First-principles data

transition-state theory on rev-vdW-DF2//r²SCAN+rVV10 gives the reaction C3H7Cl2Si* + H* → C3H8 + Cl2Si* at a full inhibitor layer of trichloro(propyl)silane (bound by Si(nPr)Cl3 + H* → SiC3H7Cl2* + HCl; 2.5 per nm²) on amorphous HfO$_2$ with 6.7 OH/nm² (simulation cell cross-section 1.19 nm²) (remark: r2SCAN+rVV10 missed its lab check on layers' densities and losses; a lower path may exist; one patch of a glass that a learned potential made; the loss may only thin the layer; with estimated vibrations) a log10 of the net rate per site in s⁻¹, ignoring competing reactions (150 °C) of -14.0, a log10 of the net rate per site in s⁻¹, ignoring competing reactions (250 °C) of -8.9, a log10 of the net rate per site in s⁻¹, ignoring competing reactions (350 °C) of -5.4 and a log10 of the net rate per site in s⁻¹, ignoring competing reactions (450 °C) of -2.9.